HSE06 run on Zn4Ge4Te3Se (P3m1) (remark: doubtful: it includes the strain energy of another functional's geometry) finished: E_mix (ref. ZnGeTe and ZnGeSe, both P3m1) = 6.479 meV per atom